[transition-state theory on ωB97M-V//r2SCAN+rVV10] OH-terminated amorphous SiO₂ (4.1 OH nm⁻²), imidazole adsorbed, slab cell with a surface area of 1.45 nm² (remark: not checked against measurements; one patch of a glass that a learned potential made; the slab has a lower form): Ea(molecular desorption, 250 °C) in the Arrhenius rate law = 1.18 eV, log10 of the molecular desorption rate constant in s⁻¹ at 150 °C = 2.9, log10 of the molecular desorption rate constant in s⁻¹ at 250 °C = 5.6, log10 of the molecular desorption rate constant in s⁻¹ at 350 °C = 7.4, log10 of the molecular desorption rate constant in s⁻¹ at 450 °C = 8.7
[transition-state theory on optB88-vdW//r2SCAN+rVV10] amorphous Si₃N₄ with surface densities of 4.3 NH₂ and 4.3 NH per nm², MoOF4 adsorbed on a full inhibitor layer of acetic acid (bound by AcOH + NH2* → C2H3O2* + NH3; 4.3 per nm²), slab cell with a surface area of 1.16 nm² (remark: not checked against measurements; one patch of a glass that a learned potential made; the slab has a lower form; with estimated vibrations): Ea(molecular desorption, 400 °C) in the Arrhenius rate law = 1.19 eV, log10 of the molecular desorption rate constant in s⁻¹ at 250 °C = 4.4, log10 of the molecular desorption rate constant in s⁻¹ at 400 °C = 7.0, log10 of the molecular desorption rate constant in s⁻¹ at 550 °C = 8.6